DFT results

HSE06 run on ZnBe3Te4 [I-42m] finished: calculated min. direct gap = 2.72 eV
HSE06+D3 run on Cu2GeSe2S [Cmc2_1] finished: calculated min. direct gap = 1.29 eV, calculated energy gap including spin-orbit interaction = 1.25 eV, mass density = 5.46 g/cm^3, E_hull (compound itself excluded from the hull) = 24 meV per atom